[r²SCAN+rVV10 on rescaled rev-vdW-DF2 geometries] one oxygen atom incorporated on the aluminum sublattice of IrAl at 4.4 Å below the Al/Ir-terminated (110) face, O relaxes off the site (remark: the same calculation in rev-vdW-DF2 missed its lab check on pure metals; a whole plane shifted sideways, so it may depend on the slab's size): reaction energy for substituting O for Al, consuming H2O(g) and releasing H2(g) and Al(s) = 6.07 eV
[PBEsol ΔSCF on r²SCAN+rVV10 geometries] hydroxylated (0001) surface of wurtzite ZnO with 5.6 bridging OH groups per nm², C atom (bonded to H and 2 C; one of 5 alike) of intact adsorbed aniline, coverage 0.92 per nm² (remark: not checked against measurements; the slab has an unscreened polarization field; a bond of the surface opens): core-level C 1s binding-energy shift (relative to C bonded to H and 2 C in gaseous aniline, 1.39 and 1.40 Å from its heavy neighbours) = -1.54 eV
[r²SCAN] InGaZnO4 (amorphous, quench rate = 270 K/ps), Ga atom (bonded to 4 O; 3.86 Å from the defect) at interstitial H (charge -1; as a hydroxyl; nearest metals Ga at 2.5 Å, Ga at 2.6 Å, Zn at 2.6 Å, Ga at 2.8 Å and Zn at 2.9 Å) (remark: not checked against measurements; a learned potential made the glass; it may ionize in a larger cell; metals trap two of the electrons, and in HSE06 such forms are almost never as stable as charge +1; without the cell's charged background, about 0.2 eV higher per unit of positive charge; with the core hole its sign may differ): initial-state Ga 1s core-level binding energy shift relative to the Ga average in the defect-free film = -0.14 eV, initial-state contribution to the Ga 1s binding energy shift, referenced to the same atom with no defect present = 0.04 eV
[ωB97M-V//ωB97X-D3(BJ)] the gas-phase dissociation SbH2(OiPr) → SbH(OiPr) + H (remark: not checked against measurements): BDE(0 K) = 2.69 eV
[a collision-limit estimate on ωB97M(2)//PBE0-D3(BJ)] gas-phase reaction Ni(MeCp)(allyl) → Ni(MeCp) + allyl (remark: not checked against measurements; far from the other functionals): log10 of an upper bound on the high-pressure rate constant in s⁻¹ at 200 °C = -26.4, log10 of an upper bound on the high-pressure rate constant in s⁻¹ at 300 °C = -18.3, log10 of an upper bound on the high-pressure rate constant in s⁻¹ at 400 °C = -12.6
[HSE06] wurtzite-type GaN with zinc substituted on 12.5% and silicon on 12.5% of the cation sites, stress-free, one quasi-random Ga36Zn6Si6N48 cell, single domain (remark: the same calculation in r2SCAN+rVV10 missed its lab check): piezoelectric coefficient d33 = 2.5 pm/V, piezoelectric coefficient d31 = -1.3 pm/V, piezoelectric coefficient d15 = -2.9 pm/V, d33,f with in-plane substrate clamping, along c = 1.80 pm/V
[rev-vdW-DF2] RhI3 adsorbed on Al/Rh-terminated RhAl(110) (remark: some starts fell apart, so it may be short-lived): d_min(Rh–Al), adsorbate Rh to surface Al = 2.36 angstrom, d_min(Rh_ads-Rh_surf) = 2.91 angstrom, d_min(I–Rh), adsorbate I to surface Rh = 2.74 angstrom, d_min(I–Al), adsorbate I to surface Al = 3.11 angstrom, maximum Rh–I bond distance in the adsorbate = 2.82 angstrom
[PBEsol] NbSi2 [P6222], randomly placed Si atoms on Nb sites, 5.8 per 100 lattice sites, or 17% of the Nb sites (remark: many defects may have changed form on relaxing): density of states at the Fermi level = 0.32 states/(eV atom)
[RPA@PBEsol//r²SCAN+rVV10] adsorbed H2S on Si(111):H with every surface Si site bearing one H, coverage 0.87 per nm², intact (remark: not checked against measurements): Ead (negative values indicate attraction to the surface) = -0.09 eV
[transition-state theory on r²SCAN+rVV10] clean Ru(0001), reaction [C2H5O]* + HfI4 → I* + [C2H5O]HfI3 at a full inhibitor layer of ethanol (bound by EtOH → C2H5O* + ½ H2; 5.7 per nm²), 1.57 nm² cell, gas at 10 Pa (remark: not checked against measurements; a lower path may exist; from a constrained structure, not a true saddle; the top may be a constrained point on the way into the layer; with estimated vibrations): lg(A/s⁻¹) for the forward reaction of the adsorbed reactant, T = 250 °C = 13.0, log10 of the rate constant from the adsorbed state in s⁻¹ at 250 °C = 2.9
[rev-vdW-DF2//r²SCAN+rVV10] fluorinated (111) surface of MgO bearing 13.1 bridging F per nm², following replacement of 1.1 O per nm² by 2 F apiece, reaction O(surface) + F2(g) → 2 F(surface) + 1/2 O2(g), 0.92 nm² cell (remark: not checked against measurements; a rebuilt layer, which a real surface needn't reach): coverage-averaged reaction energy, 0 → this coverage = -3.24 eV
[r²SCAN + spin-orbit coupling] Zn17Y2 [R-3m], r2SCAN structure: specific Sharvin conductance, (0001) plane = 0.387 ×10¹⁵ S/m², specific Sharvin conductance, (10-10) plane = 0.380 ×10¹⁵ S/m², specific Sharvin conductance, (11-20) plane = 0.375 ×10¹⁵ S/m², specific Sharvin conductance, (10-11) plane = 0.387 ×10¹⁵ S/m²
[r²SCAN + a Boltzmann size-effect model] InIrLi2 [F-43m], (001) top surface, current along [110], single crystal with fully diffuse surfaces (remark: not checked against measurements; its bulk resistivity comes from a calculation that missed its lab check): film resistivity ρ at t = 5 nm, T = 295 K = 19.8 μΩ cm, film resistivity ρ at t = 10 nm, T = 295 K = 14.3 μΩ cm, film resistivity ρ at t = 20 nm, T = 295 K = 11.0 μΩ cm
[r²SCAN on r²SCAN+rVV10 geometries] amorphous SiOCN containing 11 atomic percent hydrogen (modeled as Si40O40N18C10H14), reaction Si-N + HF → Si-F + H-N of one molecule with one Si-N bond, at one 1.72 Å bond picked as typical, with the attacked Si bonded to 2 O and 2 N, and the leaving N to 3 Si at angles of 118° and 118° to the bond (remark: the same calculation in r2SCAN+rVV10 missed its lab check on reaction energies; the glass is a bond-switching model; the attacked bond doesn't fully break): ΔE_rxn (vs. free molecule + empty glass, negative = favourable) = 0.89 eV
[r²SCAN] amorphous multicomponent oxide with In, Ga and Zn cations in a mole ratio of 1:4:1, metal with the most spin at an O vacancy (charge +1) (remark: not checked against measurements; a learned potential made the glass; this method's Ga and In couplings were 30 to 70% too small in two measured radicals; the isotropic part lacks core polarization; such forms are almost never the stable ones): isotropic ¹¹⁵In hyperfine coupling (mean over 5 sites where that is In) = 4968 MHz, minimum ¹¹⁵In a_iso across the 5 sites where that metal is indium = 1869 MHz, ¹¹⁵In isotropic hyperfine constant A_iso (highest of the 5 sites at which that atom is In) = 8301 MHz, scatter (1σ) of the isotropic ¹¹⁵In hyperfine coupling (over 5 sites where that is In) = 2560 MHz
[B3LYP-D4/C-PCM] F⁻-mediated splitting of Ge(SiH3)(OH)2-SiH3 (SiGe model cluster) at its Ge–Si bond under aqueous conditions, 6 further explicit waters, etchant at 1 mol/L, direct path with no adduct (remark: this method missed its lab check; ωB97M-V's barriers for Ge and SiGe are far above those from measured etch rates): Gibbs energy change at 25 °C on going from the structure at the foot of the ωB97M-V barrier to the one at its top = 135.9 kJ mol⁻¹